Calculated properties

Mo replacing Zr in m-zirconia (charge -1, spin 3/2, about C1 symmetry, nucleus: Mo with 6 O at 2.03 to 2.25 Å, part of the defect and with the most spin) was studied in DFT-HSE06 (remark: transition-metal guests' couplings missed their lab check; the orbital term is left out, and may be large), where its smallest-magnitude principal value of the ⁹⁵Mo hyperfine tensor equals 89.0 MHz, its ⁹⁵Mo principal hyperfine coupling constant of intermediate magnitude equals 93.6 MHz, its ⁹⁵Mo hyperfine A-tensor eigenvalue with the largest absolute value equals 96.9 MHz and its core-polarization contribution to the isotropic ⁹⁵Mo hyperfine constant equals 17.0 MHz.